Simulation summary

Compound & Symmetry & System & Theory & Remark & Result \\
\hline
ferroelectric lithium niobate & R3c & Ce incorporated on the Li sublattice & DD-RSH-CAM & this charge state isn't settled & minimum Ce–O interatomic distance in charge state +4 2.12 Å; off-centre displacement of the Ce atom at charge +4 0.44 Å; minimum Ce–O interatomic distance in charge state +3 2.13 Å; off-centre displacement of the Ce atom at charge +3 0.42 Å; minimum Ce–O interatomic distance in charge state +2 2.24 Å; off-centre displacement of the Ce atom at charge +2 0.51 Å \\
indium gallium zinc oxide & R3m & Ce incorporated on the Ga sublattice & r2SCAN & - & minimum Ce–O interatomic distance in charge state +1 2.13 Å; off-centre displacement of the Ce atom at charge +1 0.08 Å \\